Simulation summary

| compound | symmetry | method | density [g/cm³] | energy above competing phases [meV/atom] | cohesive energy [eV/atom] | states at Fermi level [per eV per atom] |
|---|---|---|---|---|---|---|
| PaMn2GaGe | I4mm, no. 107 | r2SCAN | 9.00 | 1 | 4.27 | 0.66 |
| YRu3P4 | P-6m2 | r2SCAN+rVV10 | 6.77 | 317 | 5.49 | 0.56 |
| ScRuSn2 | I4/mmm, no. 139 | r2SCAN | 7.69 | 64 | 4.64 | 0.34 |
| CuIn2WO4 | P4/nmm, no. 129 | r2SCAN | 6.13 | 299 | 4.78 | 0.15 |